optB88-vdW gives Au on the Ag site (Au_Ag) (site 2 of 2) in tetragonal Ag2CuPTe4 (space group #82) (1 in 8) (remark: doubtful: it includes the strain energy of another functional's geometry) a substitutional energy of 0.4 eV.
HSE06 predicts that Zr on the Hf site (Zr_Hf) in tetragonal intermetallic Hf2CoAl8 (space group #123) (1 in 8) has a density of states within about 0.4 eV of the Fermi energy of 0.303 states/eV per atom.
PET-MAD-S 1.6 (machine-learned potential) predicts that a tetragonal intermetallic HfTaNb(100) slab (space group #107) (6.7 Å film) has a surface energy per unit area of 2.4 J m⁻².
HSE06 predicts that monoclinic iron ruthenium phosphide Fe3RuP4 (space group #5) has a bulk modulus of 209 GPa.